Calculated properties

We ran DFT-PBEsol on the (11-20) trigonal NiAl2 surface (P-3m1, No. 164) (7.0 Å thick layer) and found that its specific surface energy is 1.6 J/m². We ran DFT-PBE on the (110) tetragonal Ni2Mn surface (I4/mmm, No. 139) (5.6 Å thick layer) and found that its specific surface energy is 1.9 J/m². We ran DFT-PBEsol on the (10-11) surface of C4Si (R-3m) (7.1 Å film) and found that its specific surface energy is 1.8 J/m². When Pd (fcc, Fm-3m) is measured, the mean surface energy is 2.1 J/m². When the (001) surface of Pd (Fm-3m) (9.7 Å film) is calculated with DFT-PBEsol, the specific surface energy is 1.9 J/m². We ran DFT (LDA) on the (11-20) surface of Ge4Si3C (R3m) (7.5 Å film) (remark: doubtful: it includes the strain energy of another functional's geometry) and found that its specific surface energy is 1.0 J/m². When the (100) tetragonal Pb2TiBeCa surface (P4/nmm, No. 129) (9.0 Å thick layer) is calculated with DFT-PBE, the specific surface energy is 0.6 J/m². When the (100) surface of GaAl2P3 (I-4m2) (3.9 Å film) is calculated with DFT-r2SCAN (remark: doubtful: it includes the strain energy of another functional's geometry), the specific surface energy is 0.8 J/m². When the (110) surface of rock-salt LaSe (Fm-3m) (6.4 Å film) is calculated with DFT-PBEsol, the specific surface energy is 1.0 J/m². We ran DFT-r2SCAN on the (001) orthorhombic Pb3SSe2 surface (Immm, No. 71) (19.6 Å thick layer) (remark: doubtful: it includes the strain energy of another functional's geometry) and found that its specific surface energy is 0.4 J/m². We ran DFT (LDA) on the (0001) hexagonal PtIr3 surface (P6_3/mmc, No. 194) (6.7 Å thick layer) (remark: doubtful: it includes the strain energy of another functional's geometry) and found that its specific surface energy is 2.4 J/m². We ran PET-OMAD-S+D3(BJ) (machine-learned potential) on the (110) zinc-blende BP surface (6.4 Å thick layer) and found that its specific surface energy is 2.7 J/m². When the (010) orthorhombic ordered Hf0.5Ti0.5Si2 surface (Amm2, No. 38) (3.6 Å thick layer) is calculated with DFT-r2SCAN, the specific surface energy is 2.0 J/m². We ran rev-vdW-DF2 on the (010) surface of Nb2As3P (Cm) (6.7 Å film) (remark: doubtful: it includes the strain energy of another functional's geometry) and found that its specific surface energy is 1.8 J/m². When the (010) orthorhombic ZnMg5O6 surface (Cmmm, No. 65) (6.3 Å thick layer) is calculated with MACE-MPA-0+D3(BJ) (machine-learned potential), the specific surface energy is 1.2 J/m². We ran DFT-PBE on the (110) tetragonal Hf2MgN3I surface (P4/mmm, No. 123) (4.5 Å thick layer) and found that its specific surface energy is 0.4 J/m². We ran DFT-PBE on the (11-20) trigonal WSiC2 surface (P3m1, No. 156) (4.6 Å thick layer) (remark: doubtful: it includes the strain energy of another functional's geometry) and found that its specific surface energy is 2.1 J/m². When the (010) surface of PtNi2Al3 (Cmmm) (6.2 Å film) is calculated with DFT-PBEsol, the specific surface energy is 1.8 J/m². We ran revPBE on the (100) γ′-AlCu3 surface (6.4 Å thick layer) (remark: doubtful: it includes the strain energy of another functional's geometry) and found that its specific surface energy is 1.1 J/m². When the (010) orthorhombic PdLi2O2 surface (Immm, No. 71) (7.6 Å thick layer) is calculated with DFT-r2SCAN (remark: doubtful: it includes the strain energy of another functional's geometry), the specific surface energy is 0.8 J/m². We ran vdW-DF-cx on the (11-20) trigonal MoCrCN surface (P3m1, No. 156) (4.2 Å thick layer) (remark: doubtful: it includes the strain energy of another functional's geometry) and found that its specific surface energy is 3.2 J/m². We ran PET-OMat-S (machine-learned potential) on the (110) monoclinic Mo2W5 surface (C2/m, No. 12) (4.3 Å thick layer) and found that its specific surface energy is 3.2 J/m². When the (110) monoclinic CaSrN surface (P2/m, No. 10) (12.6 Å thick layer) is calculated with DFT-r2SCAN, the specific surface energy is 0.6 J/m². In experiments on Ag (Fm-3m), the mean surface energy is 1.14 J/m² (crystal-vapor). When the (001) Ag surface (12.2 Å thick layer) is calculated with DFT-PBEsol, the specific surface energy is 1.1 J/m². We ran DFT-PBE on the (100) tetragonal AlIn2As3 surface (I-4m2, No. 119) (8.4 Å thick layer) (remark: doubtful: it includes the strain energy of another functional's geometry) and found that its specific surface energy is 0.5 J/m². When the (110) surface of Li2AgCd (F-43m) (6.9 Å film) is calculated with DFT-PBE (remark: doubtful: it includes the strain energy of another functional's geometry), the specific surface energy is 0.8 J/m². We ran DFT-PBEsol on the (110) orthorhombic TaAgS3 surface (Cmcm, No. 63) (6.5 Å thick layer) and found that its specific surface energy is 0.9 J/m². When the (110) tetragonal TaCrO4 surface (I4_1md, No. 109) (9.3 Å thick layer) is calculated with PET-OMat-S (machine-learned potential), the specific surface energy is 1.2 J/m². We ran optB88-vdW on the (010) surface of MgZnO2 (Pmc21) (5.6 Å film) (remark: doubtful: it includes the strain energy of another functional's geometry) and found that its specific surface energy is 1.6 J/m². Experiment gives TiO2 (rutile, P42/mnm) a mean surface energy of 2.2 J/m² (calorimetry). We ran DFT-PBE on the (100) surface of rutile TiO2 (P42/mnm) (6.9 Å film) (remark: doubtful: it includes the strain energy of another functional's geometry) and found that its specific surface energy is 0.7 J/m². Experiment gives GaP (zinc-blende, F-43m) a surface energy of 1.9 J/m² ((110) face). When the (10-10) wurtzite GaP surface (13.3 Å thick layer) is calculated with r2SCAN+D3(BJ) (remark: doubtful: it includes the strain energy of another functional's geometry), the specific surface energy is 0.9 J/m². We ran DFT-PBE on the (100) monoclinic PdCs2I2F4 surface (C2/m, No. 12) (4.4 Å thick layer) and found that its specific surface energy is 0.1 J/m². We ran rev-vdW-DF2 on the (100) orthorhombic TiNb surface (Cmmm, No. 65) (9.7 Å thick layer) (remark: doubtful: it includes the strain energy of another functional's geometry) and found that its specific surface energy is 2.2 J/m².